DFT results

We ran GGA-PBEsol on SrTiO3 (Imma) (-1.5% axial strain along [100] at fixed cross-section) and found that its average nearest-neighbor distance ⟨dNN⟩ is 2.069 angstrom, its distance from titanium to the closest atom in its first coordination shell is 1.941 angstrom and its first-shell Ti bond distance (max.) is 1.955 angstrom.
When Sn3C (P3m1) is calculated with RPBE, the density of states at the Fermi energy is 0.546 states/eV per atom.
When TaTi3Se8 (P-3m1) ((0001)-plane biaxial strain: +1.2%) is calculated with PBE+D3(BJ), the lattice parameter along the a axis is 3.514 angstrom, the cell length c is 23.55 angstrom, the crystal density is 6.303 g cm⁻³, the average nearest-neighbor distance ⟨dNN⟩ is 2.562 angstrom, the distance from tantalum to the closest atom in its first coordination shell is 2.608 angstrom and the first-shell Ta bond distance (max.) is 2.608 angstrom.
When γ-WO3 ((001)-plane biaxial strain: -2%) is calculated with GGA-PBEsol (remark: doubtful), the hole eff. mass (directional harmonic avg.) is 1.769 m0.
We ran PET-MAD-S 1.6 (machine-learned potential) on InAlAsSb (Pmm2) (-1.2% biaxial strain in the (001) plane) and found that its cell volume per atom is 28 Å^3/atom.
When ScRuFe2O6 (R3) is calculated with r²SCAN, the computed bandgap is 0.0 eV.
When HfTiO4 (Pmmn) is calculated with optB88-vdW, the computed bandgap is 2.2 eV. When HfTiO4 (orthorhombic, Pbcn) is measured, the optical gap is 3.42 eV (film, annealed, indirect allowed transition, XPS Hf:Ti 0.38:0.62, optical absorption).
We ran GGA-PBE on Ga2SbAs (P3m1) and found that its cell volume per atom is 27 Å^3/atom.
We ran GFN1-xTB (tight binding) on AlB3N4 (Imm2) (external pressure of 4.5 GPa) and found that its computed direct gap Eg,dir is 1.193 eV.
When Al2CO (Ima2) is calculated with PBE+D3(BJ), the ΔEf is -1.2 eV/atom.
When CoAg2Ni (Pmm2) (external pressure of 12 GPa) is calculated with SCAN, the magnetic moment is 0.6 μ_B/atom.
We ran GGA-PBEsol on zincblende KCl (remark: doubtful: it includes the strain energy of another functional's geometry) and found that its total energy with respect to the NaCl-type structure is 135.1 meV/atom.
When RbPbI2Br (P4/mmm) (external pressure of 4 GPa) is calculated with PET-OMAD-S (machine-learned potential) (remark: without LO-TO splitting), the highest phonon wavenumber at q = 0 (without LO–TO splitting) is 173 1/cm.
When Li2AuGe (F-43m) (on the lattice of Li2AuSn) is calculated with PET-MAD-S 1.6 (machine-learned potential) (remark: without LO-TO splitting), the highest phonon wavenumber at q = 0 (without LO–TO splitting) is 312 1/cm.
We ran GGA-PBEsol on TaNbC2 (P-6m2) ([11-20] axis strained uniaxially by +2%) (remark: doubtful) and found that its E_strain is -0.691 meV/atom.
We ran GGA-PBE on SnO2 (P3121) and found that its total-energy difference E − E_P3221 is 0.00 meV/atom.